| compound | system | functional | remark | transition-state energy relative to that on the clean surface, both referenced to the gas phase [eV] |
|---|---|---|---|---|
| the reaction Al(CH3)2Cl* → Al(CH3)Cl* + CH3* on Al-terminated RuAl(100) precovered with 3.1 (Cp) per nm² | 1.61 nm² cell | r2SCAN+rVV10//rev-vdW-DF2 | the same calculation in rev-vdW-DF2 missed its lab check on clean surfaces' barriers; the saddle has no imaginary mode on a rigid slab; it binds differently on the clean surface; the clean surface's cell may differ in width | 1.32 |
| elementary step Si₃H₈* → SiH₃SiHSiH₃* + H* on CoSi(100) (Co/Si termination, Si precoverage 13.7 nm⁻²) | supercell area of 1.17 nm² | rev-vdW-DF2 | this method missed its lab check on clean surfaces' barriers; it binds differently on the clean surface; the clean surface's value is doubtful | 3.03 |
| the reaction MoOCl4* + Al* → MoOCl3* + AlCl* on Mo(321) precovered with 5.4 Al per nm² | 1.11 nm² cell | r2SCAN+rVV10//rev-vdW-DF2 | the same calculation in rev-vdW-DF2 missed its lab check on clean surfaces' barriers; the clean surface's value is doubtful; only an estimate, as no saddle converged | 2.79 |
| NH₃(ads) → NH₂(ads) + H(ads) on MeCp-covered Rh(211) (1.7 MeCp/nm²) | supercell area of 1.78 nm² | optB88-vdW//rev-vdW-DF2 | the same calculation in rev-vdW-DF2 missed its lab check on clean surfaces' barriers; the layer has a lower arrangement that the search missed; the clean surface's cell may differ in width | 0.30 |
| the reaction WCl6* → WCl5* + Cl* on Si-terminated tetragonal WSi2(112) precovered with 4.8 I per nm² | 1.24 nm² cell | optB88-vdW//rev-vdW-DF2 | the same calculation in rev-vdW-DF2 missed its lab check on clean surfaces' barriers; the saddle has no imaginary mode on a rigid slab; the layer rearranges into a higher form than its reference, and a lower one may exist; it binds differently on the clean surface | 2.03 |
| reaction Ru(C2H5)Cp(CO)2* → Ru(C2H4)Cp(CO)2* + H* on Ru(10-15) precovered with 11.8 H per nm² | supercell area of 1.69 nm² | optB88-vdW//rev-vdW-DF2 | the same calculation in rev-vdW-DF2 missed its lab check on clean surfaces' barriers; the barrier may be too high, as the path starts above the reactants' lowest state; it binds differently on the clean surface | 1.65 |
| reaction Ti(N(CH3)2)2Cl2* → Ti(N(CH3)2)2Cl* + Cl* on Al-terminated γ-TiAl(110) precovered with 5.8 C2H5 per nm² | supercell area of 1.37 nm² | r2SCAN+rVV10//rev-vdW-DF2 | the same calculation in rev-vdW-DF2 missed its lab check on clean surfaces' barriers; the barrier may be too high, as the path starts above the reactants' lowest state; the surface itself rearranges; the energy of spin polarization is rev-vdW-DF2's; the program warned about an electronic state; the layer rearranges into a higher form than its reference, and a lower one may exist; may include a further rebuilding of the surface; the slab's lower magnetic state isn't used; it binds differently on the clean surface | 2.33 |
| reaction SiH4* + Cl* → SiH3* + HCl* on Si-terminated PtSi(011) (axes b < a < c) precovered with 6.3 Cl per nm² | supercell area of 1.58 nm² | RPBE//rev-vdW-DF2 | only an estimate, as no saddle converged | 1.63 |
| the reaction Ni(CH2CHCH2)(Cp)* → Ni(CH2CHCH2)* + (Cp)* on Si-terminated NiSi2(111) precovered with 7.8 Cl per nm² | 1.15 nm² cell | RPBE//rev-vdW-DF2 | the surface itself rearranges; the layer rearranges into a higher form than its reference, and a lower one may exist; DFT didn't follow the whole path; it binds differently on the clean surface; the clean surface's value is doubtful | 4.29 |
| reaction Si3H8* + F* → SiH3SiH2SiH2* + HF* on Si-terminated IrSi(011) (axes b < a < c) precovered with 5.1 F per nm² | supercell area of 1.57 nm² | rev-vdW-DF2 | this method missed its lab check on clean surfaces' barriers; the barrier may be too high, as the path starts above the reactants' lowest state; the layer rearranges into a higher form than its reference, and a lower one may exist; only an estimate, as no saddle converged; the clean surface's value is doubtful; further bonds break past the saddle | 0.54 |
| Si₂H₆* + Cl* → SiH₃SiH₂* + HCl* on Si-terminated CoSi₂(111) with a Cl precoverage of 9.0 per nm² | supercell area of 1.12 nm² | optB88-vdW//rev-vdW-DF2 | the same calculation in rev-vdW-DF2 missed its lab check on clean surfaces' barriers; the barrier may be too high, as the path starts above the reactants' lowest state; the surface itself rearranges; the layer rearranges into a higher form than its reference, and a lower one may exist; may include a further rebuilding of the surface; it binds differently on the clean surface | 2.32 |
| splitting of surface-bound SiH₃Cl into adsorbed SiH₂Cl and one hydrogen adatom on the silicon-terminated (112) face of tetragonal MoSi₂ precovered with 5.6 iodine atoms per square nanometer | supercell area of 1.24 nm² | RPBE//rev-vdW-DF2 | the surface itself rearranges; the layer rearranges into a higher form than its reference, and a lower one may exist; the search may have missed a lower arrangement of the layer; it binds differently on the clean surface | 1.89 |
| elementary step CH₃OH* + F* ⟶ CH₃O* + HF* on F-precovered Ir(211) at 12.8 F per nm² | supercell area of 1.09 nm² | rev-vdW-DF2 | this method missed its lab check on clean surfaces' barriers; the layer rearranges into a higher form than its reference, and a lower one may exist; it binds differently on the clean surface; the clean surface's value is doubtful; the top lies below the separated reactants or products | 0.47 |
| AlH(CH₃)₂* → AlH(CH₃)* + CH₃* on acac-precovered (2.5 nm⁻²) Al/Sc-terminated Al₃Sc(111) | 2.03 nm² cell, acac: acetylacetonate | RPBE//rev-vdW-DF2 | the clean surface's cell may differ in width | 0.19 |
| Co(CO)₃(NO)* → Co(CO)₃* + NO* step on a mixed Al/Co-terminated CoAl(110) slab carrying 4.4 co-adsorbed CO per nm² | supercell area of 0.91 nm² | optB88-vdW//rev-vdW-DF2 | the same calculation in rev-vdW-DF2 missed its lab check on clean surfaces' barriers; the saddle has no imaginary mode on a rigid slab; the clean surface's value is doubtful | 0.41 |
| Al(CH₃)₂Cl* → Al(CH₃)₂* + Cl* on Al/Ni-terminated NiAl(110) with 3.0 Me-amd per nm² | 1.64 nm² cell, Me-amd: N,N'-dimethylacetamidinate | rev-vdW-DF2 | this method missed its lab check on clean surfaces' barriers; it binds differently on the clean surface; the clean surface's cell may differ in width | 1.47 |
| the reaction Rh(CH2CHCH2)(CO)2* → Rh(CH2CHCH2)(CO)* + CO* on Al/Rh-terminated RhAl(110) precovered with 15.8 Al per nm² | 1.01 nm² cell | rev-vdW-DF2 | this method missed its lab check on clean surfaces' barriers; the surface itself rearranges; it binds differently on the clean surface | 1.19 |
| SiH₃Cl* → SiH₂Cl* + H* on the Si-terminated NbSi₂(101̄2) surface with 3.9 N(CH₃)₂/nm² preadsorbed | supercell area of 1.53 nm² | optB88-vdW//rev-vdW-DF2 | the same calculation in rev-vdW-DF2 missed its lab check on clean surfaces' barriers; the layer rearranges into a higher form than its reference, and a lower one may exist; it binds differently on the clean surface | 0.73 |
| SiH₃N(CH₃)₂* → SiH₂N(CH₃)₂* + H* on Ni/Si-terminated NiSi(111) with 1.9 Me-amd per nm² | 1.54 nm² cell, Me-amd: N,N'-dimethylacetamidinate | r2SCAN+rVV10//rev-vdW-DF2 | the same calculation in rev-vdW-DF2 missed its lab check on clean surfaces' barriers; the layer rearranges into a higher form than its reference, and a lower one may exist; the search may have missed a lower arrangement of the layer; it binds differently on the clean surface; the clean surface's cell may differ in width; the clean surface's value is doubtful | 0.54 |
| the reaction SiCl* + H* → HCl* + Si* on Ni-terminated δ-Ni2Si(100) (axes b < a < c) precovered with 15.3 Si per nm² | 1.05 nm² cell | optB88-vdW//rev-vdW-DF2 | the same calculation in rev-vdW-DF2 missed its lab check on clean surfaces' barriers; the barrier may be too high, as the path starts above the reactants' lowest state; it binds differently on the clean surface | 0.90 |
| reaction H2* → 2 H* on Al-terminated Al3Ta(110) precovered with 8.6 CH3 per nm² | supercell area of 1.4 nm² | r2SCAN+rVV10//rev-vdW-DF2 | the same calculation in rev-vdW-DF2 missed its lab check on clean surfaces' barriers; the layer has a lower arrangement that the search missed; the saddle is mainly another motion than the bond's breaking; it binds differently on the clean surface | -0.30 |
| SiH₄* → SiH₃* + H* step on a RhSi(011) surface (MnP type, b < a < c) terminated by Si and precovered with 12.6 Si atoms per nm² | supercell area of 1.58 nm² | optB88-vdW//rev-vdW-DF2 | the same calculation in rev-vdW-DF2 missed its lab check on clean surfaces' barriers; the search may have missed a lower arrangement of the layer; it binds differently on the clean surface | 0.46 |
| the reaction Ta(CH3)3Cl2* → Ta(CH3)3Cl* + Cl* on Si-terminated TaSi2(10-12) precovered with 6.5 I per nm² | 1.53 nm² cell | r2SCAN+rVV10//rev-vdW-DF2 | the same calculation in rev-vdW-DF2 missed its lab check on clean surfaces' barriers; the saddle has no imaginary mode on a rigid slab; the surface itself rearranges; the layer rearranges into a higher form than its reference, and a lower one may exist; the search may have missed a lower arrangement of the layer; the saddle is mainly another motion than the bond's breaking; it binds differently on the clean surface | 2.20 |
| SiH₃CH₃* → SiH₂CH₃* + H* on O-precovered, Si-terminated Mo₃Si(110) (17.0 O/nm²) | supercell area of 1.35 nm² | optB88-vdW//rev-vdW-DF2 | the same calculation in rev-vdW-DF2 missed its lab check on clean surfaces' barriers; the layer has a lower arrangement that the search missed; the surface itself rearranges; counts from the reactant's rearranged layer; the top may be too high, as its layer is in a higher form than the reactant's; the search may have missed a lower arrangement of the layer; may include a further rebuilding of the surface; it binds differently on the clean surface | 1.09 |